Computed values

* Ca5BiPO2 (No. 8): MACE-MPA-0 (machine-learned potential) energy of formation -1.84 eV per atom
* ZnCoSe2 (No. 115): r²SCAN+rVV10 energy of formation -0.39 eV per atom
* Ba2In2P2O (No. 139): BLYP energy of formation -0.95 eV per atom
* BeAg2SiTeSe3 (No. 1): PET-MAD-S 1.6 (machine-learned potential) energy of formation -0.41 eV per atom
* TaAuGa2 (No. 123): r²SCAN energy of formation -0.16 eV per atom
* Hf8Ru3Pd (P4/mmm): HSE energy of formation -0.57 eV per atom
* Y4PSb3 (No. 65): SCAN+rVV10 (remark: doubtful: it includes the strain energy of another functional's geometry) energy of formation -1.40 eV per atom
* Mn2FeGa (P4/mmm): SevenNet-l3i5 (machine-learned potential) energy of formation -0.05 eV per atom
* AuPd2CoSn2 (No. 156): AM05 energy of formation -0.26 eV per atom
* Ir4CoAl5 (No. 123): SevenNet-0 (machine-learned potential) energy of formation -0.89 eV per atom
* Co2B (Pnma): SevenNet-l3i5 (machine-learned potential) (remark: doubtful: it relaxed to a cell whose proportions differ from the given one's by over 8%) energy of formation -0.25 eV per atom
* Ta2NiMo6 (No. 12): r²SCAN energy of formation 0.05 eV per atom
* Ba4SSe3 (No. 166): MS-PBEl energy of formation -2.18 eV per atom
* HgIn4As4S (R3m): HSE (remark: doubtful: it includes the strain energy of another functional's geometry) energy of formation -0.35 eV per atom
* C6Cl4S4 (No. 14): HSE06+D3(BJ) energy of formation 0.12 eV per atom
* Cu2ZnSiO4 (No. 12): RPA@r²SCAN energy of formation -1.69 eV per atom